Simulation summary

[hybrid DFT (HSE06)] interstitial lithium near the interface between amorphous SiO2 and the underlying amorphous InGaZnO4, 0.7 Å into the amorphous SiO2 from interface 2, bonded to 3 O at charge +1 (remark: one site in one model; shallow levels aren't counted): stable charge across the gap of amorphous InGaZnO4 = 1 e
[DFT (r2SCAN)] Zn segregated at the Σ3 (112)[1-10] symmetric tilt grain boundary in fcc Ir, solute on the Ir site 1.4 Å away from the interface plane, boundary area of 0.72 nm² per solute atom (remark: this method missed its lab check): segregation energy from a substitutional site in bulk Ir (negative if bound) = -0.07 eV
[optB88-vdW//rev-vdW-DF2] CoH(PF3)4* → Co(PF3)4* + H* on Si-precovered Co/Si-terminated CoSi(100) (14.1 Si/nm²), A = 1.56 nm² (remark: the same calculation in rev-vdW-DF2 missed its lab check on clean surfaces' barriers; the surface itself rearranges; the clean surface's value is doubtful): energy of the transition state less that on the clean surface, both relative to the gas = -0.01 eV
[HSE06 on r2SCAN geometries] non-crystalline In-Zn oxide of metal composition In:Zn = 1:1, O atom (bonded to 3 In and 1 Zn; 2.75 Å from the defect) at interstitial H (charge +1; as a hydroxyl; nearest metals In at 2.6 Å, In at 2.7 Å, In at 2.8 Å, Zn at 3.0 Å and In at 3.1 Å) (remark: such values missed their lab check; a learned potential made the glass): quadrupole coupling C_Q of ¹⁷O = -3.45 MHz
[hybrid DFT (HSE06)] a Si vacancy near the interface of nitrided SiO2 on the polar faces of 4H-SiC, 5.8 Å into the 4H-SiC from interface 1, the Si face, (0001), of 4H-SiC against nitrided SiO2, at a site bonded to 4 C (remark: one site in one model; this method missed its lab check): isotropic C-13 hyperfine coupling of the atom with the most spin (charge state -3) = 133.4 MHz
[optB86b-vdW on r2SCAN geometries] Ru-Al compound Ru2Al3 (I4/mmm), vacancy-mediated migration of Ga, substitutional on the Al site, paired with an Al vacancy, chemical potentials limited by the elemental phases or spontaneous vacancy formation, competing compounds neglected (remark: the same calculation in r2SCAN missed its lab check; an upper bound; diffusion in real samples may be far faster): activation energy of diffusion with equilibrium vacancies (Ru-rich) = 2.63 eV, activation energy of diffusion with equilibrium vacancies (Al-rich) = 3.75 eV
[DFT (r2SCAN)] non-crystalline In-Ga oxide of metal composition In:Ga = 3:1, Ga atom (bonded to 4 O; 3.67 Å from the defect) at an O vacancy (charge +2; the missing O was bonded to 3 In and 1 Ga; nearest metals In at 2.0 Å, In at 2.0 Å, Ga at 2.2 Å, In at 2.6 Å and Ga at 3.7 Å) (remark: such values missed their lab check; a learned potential made the glass; the sign means little, as η is near 1): quadrupole coupling C_Q of ⁷¹Ga = -23.2 MHz, field-gradient asymmetry η = 0.93
[DFT (r2SCAN)] Ge dangling bond (backed by two O and one Ge) with added Cl near the interface of GeO2 on Ge(001) (model 2), depth in a-GeO2 = 1.2 Å, relative to interface 1 (remark: one site in one model; the site was built around H, so may be tight; a lower structure may be missing; not checked against measurements): passivation reaction energy (negative if exothermic) exchanging atoms with Cl2 molecules (Fermi level at mid-gap of Ge) = -1.95 eV, passivation reaction energy (negative if exothermic) from HCl, releasing 1/2 H2 (Fermi level at mid-gap of Ge) = -0.98 eV